DFT results

We ran r2SCAN on TcCo4Sn6 in I-42m and found that its B_0 is 113 GPa.
We ran r2SCAN on Ru2TiGe in Fm-3m and found that its B_0 is 250 GPa.
When orthorhombic Hf3 In1 N1 in Cmcm is calculated with r2SCAN, the B_0 is 149 GPa.
When monoclinic Bi1 C2 Th2 in C2/c is calculated with r2SCAN, the B_0 is 89 GPa.
We ran r2SCAN on MnFeB2 in Amm2 and found that its B_0 is 239 GPa.
In the lab, LiIn (Fd-3m) shows a bulk modulus of 39 GPa (NaTl type). When NaTl-type LiIn is calculated with r²SCAN+rVV10, the B_0 is 41 GPa.
When orthorhombic Ge4 Ni3 Sc2 in Cmce is calculated with r2SCAN, the B_0 is 136 GPa.
When orthorhombic Al1 Hf1 Mn1 in Amm2 is calculated with r2SCAN, the B_0 is 107 GPa.
We ran r²SCAN+rVV10 on CaH4As2O8 in P-1 and found that its B_0 is 49 GPa.
We ran r2SCAN on half-Heusler ZrPtPb and found that its B_0 is 134 GPa.
When orthorhombic iron tellurate (Fe2TeO6) in Pbcn is calculated with r²SCAN+U, the B_0 is 201 GPa.
When MnPtAl in P63/mmc is calculated with r2SCAN, the B_0 is 154 GPa.
We ran r²SCAN+rVV10 on Sr(OH)2·H2O in Pmc21 and found that its B_0 is 53 GPa.
We ran r2SCAN on orthorhombic Mn5 Os3 in Cmmm and found that its B_0 is 186 GPa.
We ran r²SCAN+rVV10 on MgGa2GeN4 in Pmn21 and found that its B_0 is 183 GPa.
When BaO3 in Aea2 is calculated with r2SCAN, the B_0 is 54 GPa.
We ran r²SCAN+rVV10 on CdGaSbS in Pmn21 and found that its B_0 is 58 GPa.
We ran r2SCAN on Ti4N in C2/m and found that its B_0 is 151 GPa.
We ran r²SCAN+U on HoVO3 in Pnma and found that its B_0 is 206 GPa.
We ran r²SCAN+rVV10 on BaGeSe3 in Cmce and found that its B_0 is 36 GPa.
As measured, MnO2 (P42/mnm) has a bulk modulus of 260 GPa (pyrolusite, isothermal). We ran r2SCAN on pyrolusite (manganese dioxide) and found that its B_0 is 256 GPa.
We ran r²SCAN+rVV10 on AgVAs2S6 in P1 and found that its B_0 is 35 GPa.
When cubic Sn1 Ti3 in Pm-3m is calculated with r2SCAN, the B_0 is 109 GPa.
When tetragonal Ag2 Ca1 Ge2 in I4/mmm is calculated with r2SCAN, the B_0 is 74 GPa.